{"compound": "HfO2 (polar orthorhombic Pca2₁) doped with Ho on 6.25% of the cation sublattice and charge-balanced by vacancies on 1.56% of O sites", "system": "zero external stress, one Hf30Ho2O63 SQS supercell, one domain, index 1 for the long axis and 3 for the polar axis, pointing along P relative to fluorite", "method": "r2SCAN+rVV10", "remark": "not checked against measurements", "elastic tensor component C11 [GPa]": 389, "elastic tensor component C22 [GPa]": 397, "elastic tensor component C33 [GPa]": 392, "elastic tensor component C23 [GPa]": 130, "elastic tensor component C13 [GPa]": 119, "elastic tensor component C12 [GPa]": 154}